Simulation summary

formula  space group  case  method  remark  result
SnNa2TeO6  P21/c, #14  at T = 600 K  r2SCAN meta-GGA  -  lattice thermal conductivity (κ_l) along [100] 3.3 W/m·K; b-axis lattice thermal conductivity 3.1 W/m·K; lattice thermal conductivity κ_l in the c direction 3.4 W/m·K
AgTmS2  I41md, #109  -  r2SCAN meta-GGA  4f levels left out  spontaneous polarization 11.6 μC/cm²; barrier height for polarisation switching, upper bound 3.1 meV per atom; upper bound on the polar well depth 3.1 meV per atom; upper bound on the ideal switching field 3.1 MV/cm; energy of the nonpolar reference structure relative to the polar phase 3.1 meV per atom
BiNiB3O7  Aem2  -  r2SCAN+U and HSE06  -  optical permittivity ε_opt 3.91; ionic dielectric constant ε_ion 8.26; n 1.98; optical anisotropy Δn 0.050; R (below E_g) 0.108; electronic polarizability 13.0 Å³ per formula unit
AlPSe4  P-42c, #112  -  r2SCAN + SOC  -  undoped conductivity σ divided by scattering time τ at 900 K 5.3e-05 ×10¹⁸ per Ω m s